Computed values

Calculations on the etch step (*Si)3Si• + IF5(g) → (*Si)3SiF + IF4(g) (the dangling bond taking F from IF5) on Si(111), with one F on each top Si atom (1.15 nm² cell) with HSE06-D3(BJ)//r2SCAN+rVV10 with a CCSD(T) cluster correction (remark: not checked against measurements) yield an initial-state adsorption energy E_ads (negative values indicate binding) of -0.34 eV, a ΔE (separated reactants → separated products) of -1.60 eV, a reaction energy before product desorption, relative to the separated reactants of -1.78 eV and an E_des of the gaseous product of 0.19 eV.
With HSE06-D3(BJ)//r2SCAN+rVV10, we obtain for the reaction O-H* + SiMe3(NMe2) → O-SiMe3* + HNMe2 (first ligand exchange) on α-quartz SiO2(10-10) with 7.6 vicinal silanols per nm² (in-plane supercell area 1.31 nm²) (remark: not checked against measurements) a binding energy before reaction (negative if bound) of -0.98 eV and a reaction energy from separated reactants to separated products, best site found of -0.93 eV.